{"compound": "MnNi4", "space_group": "No. 65", "method": "r²SCAN+rVV10", "density [g cm⁻³]": 8.81, "energy relative to competing phases [meV atom⁻¹]": 2, "E_coh [eV/atom]": 4.78, "electronic DOS g(E_F) [per eV per atom]": 0.55}
{"compound": "Mg8Au6Zn", "space_group": "No. 148", "method": "r²SCAN", "bulk modulus B [GPa]": 76}
{"compound": "CuCd2InS4", "space_group": "No. 8", "method": "HSE06", "calculated smallest direct band-gap energy E_g,dir [eV]": 1.11, "calculated electronic band gap E_g with SOC included [eV]": 1.09, "density [g cm⁻³]": 4.68, "energy relative to competing phases [meV atom⁻¹]": 33}
{"compound": "Ba2NiZr3F20", "space_group": "No. 1", "method": "r²SCAN", "formation enthalpy [eV/atom]": -3.6}
{"compound": "MgZnSi2P4", "space_group": "I-4", "method": "r²SCAN", "average volume per atom [Å3/atom]": 20}
{"compound": "ZnGa2GeN4", "space_group": "I-42m", "method": "HSE06+D3", "magnetic moment per atom [μ_B/atom]": 0.0}
{"compound": "KLiTe", "space_group": "No. 129", "system": "(001) facet", "method": "HSE06, as a correction to r²SCAN+rVV10", "HSE06 ionization potential [eV]": 3.42, "EA (HSE06, most stable surface) [eV]": -0.25}
{"compound": "Ba16Al31BO64", "space_group": "No. 1", "method": "HSE06", "calculated electronic band gap E_g with SOC included [eV]": 5.65}
{"compound": "RbPt2S3", "space_group": "R-3m", "method": "r²SCAN", "bulk modulus B [GPa]": 36}
{"compound": "Ga24MoB7N32", "space_group": "P1", "method": "r²SCAN", "average volume per atom [Å3/atom]": 10}
{"compound": "CuMgO2", "space_group": "No. 12", "method": "r²SCAN+rVV10", "magnetic moment per atom [μ_B/atom]": 0.0}
{"compound": "CaPd2Al3", "space_group": "No. 191", "method": "r²SCAN", "density [g cm⁻³]": 5.16, "energy relative to competing phases [meV atom⁻¹]": 49, "E_coh [eV/atom]": 4.27, "electronic DOS g(E_F) [per eV per atom]": 0.51}
{"compound": "ordered Zr0.75Ti0.25N", "space_group": "No. 166", "method": "r²SCAN+rVV10", "density [g cm⁻³]": 6.90, "energy relative to competing phases [meV atom⁻¹]": 48, "E_coh [eV/atom]": 7.24, "electronic DOS g(E_F) [per eV per atom]": 0.34}
{"compound": "Sr7MgW16O48", "space_group": "No. 12", "method": "r²SCAN+U", "site magnetic moment (max.) [μ_B]": 0.44, "μ_0M_s [T]": 0.00, "min(E_non-FM) − E_FM [meV per magnetic atom]": -2}
{"compound": "MgPt5P", "space_group": "No. 123", "method": "r²SCAN", "shear modulus G [GPa]": 82, "Young's modulus [GPa]": 220}
{"compound": "La16Ni7MnIr8O48", "space_group": "No. 2", "method": "r²SCAN+U", "remark": "the magnetic order is undecided", "magnetic moment per atom [μ_B/atom]": 0.1}
{"compound": "Ca26CdO27", "space_group": "No. 225", "method": "r²SCAN0", "density [g cm⁻³]": 3.59, "energy relative to competing phases [meV atom⁻¹]": 0}
{"compound": "cubic lead zirconate", "method": "r²SCAN, harmonic", "min. optical phonon freq. at Γ (DFT-r2SCAN, neg. if imag.) [cm⁻¹]": -135, "highest zone-centre mode frequency from r²SCAN, neglecting LO–TO splitting [cm⁻¹]": 546, "lowest r2SCAN phonon frequency at zone-boundary points q = G/2 (negative if imaginary) [cm⁻¹]": -181, "frequency of the most unstable phonon mode from r2SCAN (negative, or 0 if all modes are stable) [cm⁻¹]": -181, "highest r2SCAN phonon frequency [cm⁻¹]": 841, "wavenumber of the octahedral tilting mode at the r2SCAN level (negative when imaginary) [cm⁻¹]": -181}
{"compound": "Bi2Te2O7", "space_group": "No. 12", "method": "HSE06", "magnetic moment per atom [μ_B/atom]": 0.0}
{"compound": "Zr3Al2N", "space_group": "No. 213", "method": "r²SCAN", "remark": "the magnetic order is undecided", "site magnetic moment (max.) [μ_B]": 0.07, "μ_0M_s [T]": 0.06, "absolute spin polarisation at the Fermi level [%]": 30}
{"compound": "AlCrO3", "space_group": "P21/m", "system": "(001) surface", "method": "r²SCAN", "ionization energy [eV]": 6.0}
{"compound": "Sr16Ge7WO32", "space_group": "No. 1", "method": "r²SCANh", "density [g cm⁻³]": 5.14, "energy relative to competing phases [meV atom⁻¹]": 37}
{"compound": "LaNi3B", "space_group": "No. 74", "system": "(011) facet, non-spin-polarized", "method": "r²SCAN+rVV10", "γ_surf [J/m2]": 1.6}
{"compound": "Ru16AgSi15", "space_group": "No. 225", "system": "(100) facet", "method": "r²SCAN", "γ_surf [J/m2]": 2.1}